Simulation summary

| crystal | symmetry | system | functional | remark | formation energy [eV/atom] |
|---|---|---|---|---|---|
| Mg2Mn2SSeTe2 | No. 99 | - | rev-vdW-DF2 | not the ground state | -0.6 |
| Mo2SSe2Te | No. 156 | P3m1 ordering, 27% unlike pairs | MACE-MPA-0+D3(BJ) (machine-learned potential) | - | -0.6 |
| Ge2Sb2Se5 | No. 8 | - | PBEsol | - | -0.2 |
| Zr3SiO8 | No. 25 | - | SevenNet-0 (machine-learned potential) | - | -3.0 |
| YV4Tl8 | No. 139 | - | PBE | - | 0.3 |
| Mn2TiSnO6 | No. 146 | - | r²SCAN | doubtful: it includes the strain energy of another functional's geometry | -2.4 |
| Mo4Cr3N7 | C2/m | - | SevenNet-l3i5 (machine-learned potential) | - | -0.3 |
| LiCSe2 | No. 14 | - | SevenNet-0 (machine-learned potential) | doubtful: it relaxed to a cell whose proportions differ from the given one's by over 8% | -0.2 |
| HfPdTe4 | No. 10 | - | rev-vdW-DF2 | - | -0.5 |
| Gd3YFe4O12 | No. 6 | - | PBE+U | - | -2.8 |
| CuCNSe | R3m | - | PBEsol | - | 0.3 |
| ordered AgI0.75Cl0.25 | No. 221 | - | LDA | - | -0.4 |